Computed values

HSE06 predicts that La2SiP (Cmcm) has a calculated band gap of 0.00 eV.

HSE06 gives cubic ordered Ba0.25Sr0.75O (#221) a calculated band gap of 3.93 eV.

HSE06 with spin-orbit coupling predicts that chalcopyrite BeSiAs2 has a calculated band gap of 1.54 eV.

r2SCANh predicts that Ag2CdSiSe4 (I-42m) has a calculated band gap of 1.37 eV.